Calculated properties

Cu2At3 [Imm2]; r2SCAN+rVV10; 3d-projected electron count per Cu site in the occupied bands 9.8; occupied Cu 3d band center relative to the Fermi level -1.90 eV; 6p-projected electron count per At site in the occupied bands 5.3; occupied At 6p band center relative to the Fermi level -2.59 eV
orthorhombic intermetallic Sc4ZrAu5 [Pmmm]; r²SCAN; 3d-projected electron count per Sc site in the occupied bands 1.9; occupied Sc 3d band center relative to the Fermi level -2.47 eV; 4d-projected electron count per Zr site in the occupied bands 3.1; occupied Zr 4d band center relative to the Fermi level -2.17 eV; 5d-projected electron count per Au site in the occupied bands 9.6; occupied Au 5d band center relative to the Fermi level -5.22 eV
monoclinic Sc4Bi2SbTe [P2/m]; r2SCAN+rVV10; 5p-projected electron count per Te site in the occupied bands 4.7; occupied Te 5p band center relative to the Fermi level -4.39 eV
monoclinic Tl2CeBr2Cl4 [C2/m]; r2SCAN+rVV10; 4p-projected electron count per Br site in the occupied bands 5.2; centre of gravity of the occupied Br 4p states with respect to the top of the valence band -1.00 eV; 3p-projected electron count per Cl site in the occupied bands 5.3; centre of gravity of the occupied Cl 3p states with respect to the top of the valence band -1.62 eV
tetragonal LaCo2B2C [I4/mmm]; r²SCAN; 5d-projected electron count per La site in the occupied bands 2.0; occupied La 5d band center relative to the Fermi level -3.42 eV; 4f-projected electron count per La site in the occupied bands 0.2; occupied La 4f band center relative to the Fermi level -2.05 eV; 3d-projected electron count per Co site in the occupied bands 7.8; occupied Co 3d band center relative to the Fermi level -1.89 eV
monoclinic intermetallic La8Ru3Ir [Cm]; r²SCAN; 5d-projected electron count per Ir site in the occupied bands 8.0; occupied Ir 5d band center relative to the Fermi level -2.87 eV
ScZr2Ru [P4mm]; r²SCAN; 3d-projected electron count per Sc site in the occupied bands 1.7; occupied Sc 3d band center relative to the Fermi level -1.89 eV; 4d-projected electron count per Zr site in the occupied bands 3.1; occupied Zr 4d band center relative to the Fermi level -1.58 eV; 4d-projected electron count per Ru site in the occupied bands 7.5; occupied Ru 4d band center relative to the Fermi level -2.46 eV
triclinic SrZnV(PO4)2 [P-1]; r2SCAN+U; 3d-projected electron count per Zn site in the occupied bands 9.9; centre of gravity of the occupied Zn 3d states with respect to the top of the valence band -6.95 eV; 3d-projected electron count per V site in the occupied bands 3.5; centre of gravity of the occupied V 3d states with respect to the top of the valence band -0.86 eV; 3p-projected electron count per P site in the occupied bands 1.0; centre of gravity of the occupied P 3p states with respect to the top of the valence band -7.75 eV